* boron nitride (space group P-6m2), two-dimensional crystal, 1 layer: DFT-r2SCAN electron affinity (EA) 0.79 eV; vs experiment: BN (cubic, F-43m): electron affinity -0.3 eV
* clinopyroxene MgGeO3 (space group C2/c), (001) surface, 5.1 Å film: PBE+D3(BJ) electron affinity (EA) 3.83 eV
* zinc-blende gallium(III) arsenide (space group F-43m), (110)-oriented surface, 8.0 Å film: WC electron affinity (EA) 3.86 eV; vs experiment: electron affinity 4.07 eV (single crystal, (110) face, photoelectric threshold minus gap)
* ordered W0.5Mo0.5S0.5Se1.5 (space group Cm), two-dimensional crystal, 2 layers: optB88-vdW electron affinity (EA) 4.29 eV